* ordered Ti2Ga0.5Al0.5N [P-6m2, no. 187]: HSE06 (remark: doubtful: it includes the strain energy of another functional's geometry) ΔE_f -1.29 eV atom⁻¹